Calculated properties

Task: estimate the RPBE ΔSCF on r2SCAN+rVV10 geometries result for an N atom (in H3N2; bonded to H and N, and to 2 W of the surface) of the adsorbed product of the step N2H4 → NHNH2* + H* (N2H4 dissociates at a bond to H) on uncovered (110) face of tungsten (coverage 0.88 × 10¹⁴ cm⁻²) (remark: its lab check passed, but had no case like this; the product may have lower forms).
Answer: binding energy of the N 1s photoemission line (zero at the Fermi level, calibrated using one measured line) 399.55 eV

Task: estimate the r2SCAN+rVV10 result for the band of the O-H stretch of OH bonded to Si (one mode per cell) at the reacting site after the step O-H* + SiMe3(NMe2) → O-SiMe3* + HNMe2 on α-cristobalite SiO2(101) with 4.9 single silanols per nm² (1.6 nm² cell) (remark: the product may have lower forms).
Answer: average interatomic distance in the bonds that stretch 0.962 Å and Cartesian harmonic force constant k coupling the two atoms along their bond 49.7 eV/Å²

Q: What does binary-encounter-Bethe (BEB) theory on G0W0 levels//ωB97X-D3(BJ) give for gaseous MoSF2 (name: difluorosulfidomolybdenum) (remark: not checked against measurements)?
A: The total electron impact ionisation cross-section at 10 eV is 0.0237 Å², the total electron impact ionisation cross-section at 12 eV is 0.372 Å², the total electron impact ionisation cross-section at 15 eV is 1.52 Å², the total electron impact ionisation cross-section at 20 eV is 3.79 Å², the total electron impact ionisation cross-section at 30 eV is 7.04 Å² and the total electron impact ionisation cross-section at 50 eV is 9.73 Å².

Q: What does rev-vdW-DF2 give for the reaction NiCp2* → Ni(Cp)* + (Cp)* on Al-terminated Ni2Al3(10-11) (remark: this method missed its lab check; DFT didn't follow the whole path; the saddle is mainly another motion than the bond's breaking)?
A: The activation barrier relative to the adsorbed reactant is 1.10 eV and the energy of the activated complex relative to the reactant in the gas phase is -0.81 eV.

Task: estimate the rev-vdW-DF2 result for Zr adatom on free-standing 1L 1H-TaS2 with one top-face S atom exchanged for O (where the adatom comes to rest from above, 2D periodic sheet model with 48 atoms).
Answer: work function of the face carrying the atom 5.14 eV

Q: What does HSE06 ΔSCF on r2SCAN+rVV10 geometries give for a C atom (in C2H6N; bonded to 3 H and N; C-N 1.46 Å) of the adsorbed product of the step Ti(NMe2)4 → Ti(NMe2)3* + NMe2* on bare AlN(10-10) (coverage 1.08 per nm²) (remark: not checked against measurements; the product may have lower forms)?
A: The core-level C 1s binding-energy shift relative to C bonded to 3 H and N in gaseous Ti(NMe2)4, a mean over 8 such atoms is -0.95 eV.

Task: estimate the HSE06-D3(BJ)//r2SCAN+rVV10 result for the etch step Br2(g) → Br (on a further Ge) + Br (on a further Ge), with the surface's Ge-Ge and Ge-Ge parted, and Ge-H formed (the first reaction of Br2 near the Ge-Ge back bond of (*Ge)GeBr3) on H-terminated Ge(111) (one H per surface Ge atom) (1.25 nm² slab model) (remark: r2SCAN+rVV10 missed its lab check on barriers; a lower path may exist; another bond may react more easily).
Answer: reaction barrier measured from the adsorbed initial state 0.95 eV, transition state energy ETS referenced to the free reactants 0.47 eV, reverse activation barrier 0.75 eV and overall reaction barrier, taken as the greatest climb from any state to one after it 0.95 eV

Task: estimate the r2SCAN-D4//ωB97X-D3(BJ) result for the gas-phase dissociative electron attachment e⁻ + AsMe2(OtBu) → AsMe(OtBu)⁻ + CH3 (remark: not checked against measurements).
Answer: thermodynamic threshold energy at 0 K 1.79 eV

Q: What does r2SCAN+rVV10//rev-vdW-DF2 give for the reaction iPr-amd* → CH3CH(CH2)NC(CH3)NCH(CH3)CH3* + H* on Ni/Si-terminated NiSi(010) (axes b < a < c) (iPr-amd: N,N'-diisopropylacetamidinate) (remark: not checked against measurements)?
A: The ΔE_rxn (species adsorbed separately) is -0.66 eV.

Q: What does ωB97M-V/SMD//B3LYP-D4 give for the first transition state in the aqueous cleavage of the Si-Si bond of SiH(OH)-Si on an edge of a ten-atom cage cut from silicon and capped with H, as on a (100) face (a cluster model of silicon) by HF with H3O⁺ (3 further explicit waters, etchant at 1 mol/L, its parts already together, associative path; at this point: Si-F forms and H transfer)?
A: The Si-Si WBO (bond to leaving group) is 0.85, the net atomic charge of the silicon centre from intrinsic atomic orbitals is 0.84 e, the charge of the departing Si atom in the intrinsic atomic orbital basis is -0.09 e and the Wiberg bond index of the forming Si–F bond is 0.21.

Q: What does r2SCAN on r2SCAN+rVV10 geometries give for one CO molecule in glassy GeS2 (remark: not checked against measurements; a learned potential made the glass)?
A: The solution energy at the most stable site (relative to the free gas, negative if bound, median of 5 cells) is -0.08 eV.

Task: estimate the ωB97X-D3(BJ) result for the gas-phase protolysis WO2Cl2 + HN(CH3)2 → WO2(N(CH3)2)Cl + HCl.
Answer: reacting W-Cl bond length in reactant 1 2.25 Å, W–Cl Mayer bond order in the first reactant (reacting bond) 1.09, first reactant's Hirshfeld charge on tungsten 0.78 e, d(H–N) of the reacting bond in the second reactant 1.01 Å and Mayer bond order (MBO) of the reactive H–N bond in the second reactant 0.98